{"formula": "RhCr3", "sg": "#221", "xc": "r²SCAN", "remark": "doubtful: a missing or small moment may come from starting with too little spin, or none", "formation energy [eV per atom]": 0.39}
{"formula": "RuIrLa4Ca4", "sg": "#139", "xc": "PET-OMAD-S (machine-learned potential)", "formation energy [eV per atom]": -0.19}
{"formula": "Al2ScCNO", "sg": "#166", "xc": "MACE-MPA-0 (machine-learned potential)", "formation energy [eV per atom]": -1.70}
{"formula": "La2Co2AlSi", "sg": "P4mm", "xc": "HSE06", "formation energy [eV per atom]": -0.41}
{"formula": "TlSbF6", "sg": "#12", "xc": "GGA-PBEsol", "formation energy [eV per atom]": -2.24}
{"formula": "BAl2P2As", "sg": "#156", "xc": "PET-MAD-S 1.6+D3(BJ) (machine-learned potential)", "formation energy [eV per atom]": -0.29}
{"formula": "MgCN2", "sg": "#194", "experimental value": "MgCN2 (R-3m): formation enthalpy = -252.3 kJ/mol, or -0.6537 eV/atom", "xc": "HSE06", "remark": "doubtful: it includes the strain energy of another functional's geometry", "formation energy [eV per atom]": -0.64}
{"formula": "HgZn2CdSe3Te", "sg": "#8", "xc": "PET-OMAD-S (machine-learned potential)", "formation energy [eV per atom]": -0.44}
{"formula": "Sn2Cu5In", "sg": "#38", "xc": "HSE06", "remark": "doubtful: it includes the strain energy of another functional's geometry", "formation energy [eV per atom]": 0.06}
{"formula": "ZrMg", "sg": "#129", "xc": "GGA-PBEsol", "formation energy [eV per atom]": -0.03}
{"formula": "Sn4RhIr", "sg": "#123", "xc": "HSE06", "remark": "doubtful: it includes the strain energy of another functional's geometry", "formation energy [eV per atom]": -0.45}
{"formula": "KCa2InBr6", "sg": "R3", "xc": "r2SCAN+SOC", "formation energy [eV per atom]": -2.03}
{"formula": "Al4Pd2Au", "sg": "#65", "xc": "GGA-PBEsol", "formation energy [eV per atom]": -0.64}
{"formula": "TaMg4PN6", "sg": "#8", "xc": "PET-OMAD-S (machine-learned potential)", "formation energy [eV per atom]": -1.08}
{"formula": "Cu2InSb", "sg": "#166", "xc": "MS0", "formation energy [eV per atom]": 0.16}
{"formula": "Al2Cd3MgCa6", "sg": "#107", "xc": "SevenNet-0 (machine-learned potential)", "formation energy [eV per atom]": -0.25}